| formula | space group | method | electron band mass [m_0] |
|---|---|---|---|
| cubic Al4As3P | P-43m | RPBE | 0.31 |